Computed values

Q: What does HISS + transition-state theory with a kT/h prefactor give for a near-interface Si dangling bond with two O and one Si back-bonds at SiO2 on Si(110) (1.4 Å into the amorphous SiO2 from interface 1, total charge 0, reaction: Si-H → H in one of that atom's back bonds) (remark: one path at one site in one model; the bonds that change differ from those named; a lower spin state wasn't relaxed; the same calculation in HSE06 missed its lab check)?
A: The log10(k_forward [s⁻¹]), ZPE included, at 125 °C is -23.2, the log10(k_forward [s⁻¹]), ZPE included, at 400 °C is -8.2, the base-10 logarithm of the reverse rate constant (s⁻¹) including zero-point energy at 125 °C is 1.0 and the base-10 logarithm of the reverse rate constant (s⁻¹) including zero-point energy at 400 °C is 6.1.

Task: estimate the RPBE + transition-state theory with a kT/h prefactor result for a Si dangling bond (backed by three C) near the interface of SiO2 on the polar faces of 4H-SiC (0.8 Å into the 4H-SiC from interface 1, the Si face, (0001), of 4H-SiC against SiO2, total charge 0, reaction: Si-H + HF → Si-F + H2) (remark: one path at one site in one model; not checked against measurements).
Answer: log10(k_forward [s⁻¹]), ZPE included, at 125 °C -2.8, log10(k_forward [s⁻¹]), ZPE included, at 400 °C 3.8, base-10 logarithm of the reverse rate constant (s⁻¹) including zero-point energy at 125 °C -10.8 and base-10 logarithm of the reverse rate constant (s⁻¹) including zero-point energy at 400 °C -0.9

Q: What does r2SCAN+rVV10 + transition-state theory with a kT/h prefactor give for oxygen vacancy near the a-SiO2/a-InGaZnO4 interface (model 2) (1.2 Å into the amorphous InGaZnO4 from interface 1, total charge 0, reaction: the O vacancy + H2 → 2 H on its cations) (remark: one path at one site in one model; not checked against measurements)?
A: The log10(k_forward [s⁻¹]), ZPE included, at 125 °C is -0.8 and the log10(k_forward [s⁻¹]), ZPE included, at 400 °C is 5.1.

Task: estimate the r2SCAN+rVV10 + transition-state theory with a kT/h prefactor result for a Si dangling bond (backed by three Si, a centre of the Pb family) near the interface of Si0.75Ge0.25(110)/SiO2 interface with Si0.75Ge0.25 pseudomorphically strained to Si (0.7 Å into the Si0.75Ge0.25 from interface 2, total charge 0, reaction: Si• + H2 → Si-H + H) (remark: one path at one site in one model; the released atom ends up bonded, not free; the same calculation in HSE06 missed its lab check).
Answer: log10(k_forward [s⁻¹]), ZPE included, at 125 °C 2.0, log10(k_forward [s⁻¹]), ZPE included, at 400 °C 6.7, base-10 logarithm of the reverse rate constant (s⁻¹) including zero-point energy at 125 °C 6.9 and base-10 logarithm of the reverse rate constant (s⁻¹) including zero-point energy at 400 °C 9.6

Task: estimate the RPBE + transition-state theory with a kT/h prefactor result for a vacant O site near the interface of the HfO2/SiO2 stack on the (001) face of Si (2.1 Å into the amorphous SiO2 from interface 3, the second interface of SiO2 with HfO2, total charge 0, reaction: Si-Si + H2 → Si-H + H-Si) (remark: one path at one site in one model; not checked against measurements).
Answer: log10(k_forward [s⁻¹]), ZPE included, at 125 °C -8.1, log10(k_forward [s⁻¹]), ZPE included, at 400 °C 0.7, base-10 logarithm of the reverse rate constant (s⁻¹) including zero-point energy at 125 °C -24.3 and base-10 logarithm of the reverse rate constant (s⁻¹) including zero-point energy at 400 °C -8.9